According to SCAN+rVV10, the neutral Ta vacancy in Cl5Rb2STa (I4mm) (36-atom supercell) has a total spin magnetic moment of the cell of 1.001 μ_B and a highest spin moment of any atom of 0.355 μ_B.
According to HSE06, Rh2Cu5 (C2/c) has a density of states within about 0.4 eV of the Fermi energy of 0.512 states/eV per atom.
According to PBEsol, the neutral Sc vacancy (next to 2 P, 1 S and 3 Se) in PSSc4Se2 (P2/m) (32-atom supercell) has a density of states within about 0.4 eV of the Fermi energy of 0.397 states/eV per atom.
According to r2SCAN+rVV10, Ir2MnNi6(001) (P-1) (d_slab = 21.6 Å) (remark: not the ground state; doubtful: it includes the strain energy of another functional's geometry) has a surface energy γ of 2.83 J/m^2.
According to PBEsol, Ag2GaInY4 (R-3m) has a bulk modulus of 73 GPa.
At the LDA level, the (101) surface of IrO2 (P42/mnm) (10.3 Å film) shows an E_vac − E_F of 5.62 eV.
At the HSE06 level, FrRb2Br3 (P-3m1) shows a volume of 45.7 Å³/atom.
According to HSE06, S replacing O (site 1 of 4) in B4O7Pb (Pmn21) (on 1 of 28 sublattice sites) has a lattice parameter a of 11.22 angstrom, a unit-cell edge length b of 4.476 angstrom, a unit-cell parameter c of 4.256 angstrom, an average distance from the dopant site to its 2 nearest neighbors of 1.900 angstrom and a change in average atomic volume of 4.033 %.
At the BEEF-vdW level, GeRhRuTa(100) (I-4m2) (d_slab = 4.0 Å) shows an E_vac − E_F of 4.55 eV.
At the r2SCAN level, Cd2HgSe2Te2Zn (Cm) (remark: doubtful: it includes the strain energy of another functional's geometry) shows a formation energy referenced to the R3m phases of CdZnSeTe and CdHgSeTe of -2.254 meV per atom.
At the r2SCAN+D3(BJ) level, Bi replacing Sn in I6SnSr2 (R-3m) (on 1 of 4 sublattice sites) shows a lattice parameter a of 4.722 angstrom, a unit-cell parameter c of 62.34 angstrom, an average distance from the dopant site to its 6 nearest neighbors of 3.216 angstrom and a change in average atomic volume of 0.715 %.
According to r2SCAN, CoFeNi3(100) (I4mm) (d_slab = 4.9 Å) (remark: doubtful: the cells may differ in a second way, such as a distortion that only some of them made, so their differences needn't come from the stated change) has a surface energy γ of 2.55 J/m^2.
According to LDA, an isolated sheet of Br6HfLi2 (P-31m) (2L) has an IP of 7.44 eV.
According to r2SCAN+rVV10, a neutral vanadium-on-Al antisite defect (next to 7 Fe and 7 V) in Al2Fe3V3 (R3m) (32-atom supercell, referenced to the pure elements) (remark: doubtful: it includes the strain energy of another functional's geometry) has an E_form of 1.01 eV.
According to PET-OMAD-S (machine-learned potential), Cu2LiP2Y(10-10) (P-3m1) (d_slab = 6.8 Å) has a surface energy γ of 1.63 J/m^2.
At the r2SCAN level, Ga replacing Si (6-fold site) in Au3Si2Sr (P-1) (on 1 of 8 sublattice sites) shows a substitution energy of -0.39 eV.
According to r2SCAN+rVV10, Bi2Ge3S6 (R3m) has a lattice parameter a of 3.810 angstrom and a unit-cell parameter c of 60.34 angstrom.
According to WC, Pt3Ti2Zn(100) (C2/m) (d_slab = 12.3 Å) (remark: doubtful: it includes the strain energy of another functional's geometry) has a surface energy γ of 2.03 J/m^2.
According to LDA, P replacing B in B2Co2Hf (I4/mmm) (on 1 of 10 sublattice sites) has a density of states within about 0.4 eV of the Fermi energy of 0.472 states/eV per atom.
At the r2SCAN+SOC level, Pb replacing Bi in Ba2Bi (I4/mmm) (on 1 of 10 sublattice sites) (remark: doubtful: the average over energy may be far from the value at the Fermi level itself, and can even change the other way) shows a density of states within about 0.4 eV of the Fermi energy of 0.470 states/eV per atom.
According to PBEsol+D3(BJ), Al2O7Si2(010) (P21/c) (d_slab = 9.3 Å) has an E_vac − E_CBM of 3.69 eV.
According to r2SCAN, the (010) surface of FrPbBi (Imm2) (10.8 Å film) has a calculated E_g of 0.57 eV.
According to PBEsol, P substituting for As in In4AsSb3 (P-1) (1 in 4) has a density of states within about 0.4 eV of the Fermi energy of 0.539 states/eV per atom.
According to HSE06, H replacing O (site 1 of 3) in Ga2GeO4 (Ama2) (on 1 of 24 sublattice sites) has a substitution energy of 4.52 eV.
According to HSE06, a neutral Zr-on-Pb antisite defect in O2PbZr2 (I4/mmm) (25-atom supercell) (remark: doubtful: the average over energy may be far from the value at the Fermi level itself, and can even change the other way) has a density of states within about 0.4 eV of the Fermi energy of 0.356 states/eV per atom.
According to PBEsol, LaPt4Zn2Al (R-3m) has a bulk modulus of 138 GPa.
According to rVV10, 1T-VS2 (P-3m1) has a lattice parameter a of 3.242 angstrom and a unit-cell parameter c of 5.819 angstrom. Measurements on it find a = 3.221, c = 5.755 Å (octahedral coordination).
At the r2SCAN level, Al2CuNi3 (P4/mmm) shows a bulk modulus of 182 GPa.
At the PBEsol+D3 level, F2H2HgMgO2 (Pm) shows an orientationally averaged effective hole mass (harmonic average) of 2.058 m_e.
According to PBEsol, AlBiO4 (Cmmm) has a volume of 11.3 Å³/atom.
According to PET-OMAD-S (machine-learned potential), AlGaB4 (Immm) has a volume of 9.0 Å³/atom.
At the HSE06 level, Co5Ir(010) (Cm) (d_slab = 6.4 Å) shows a magnetization M of 1.78 Bohr magnetons per atom.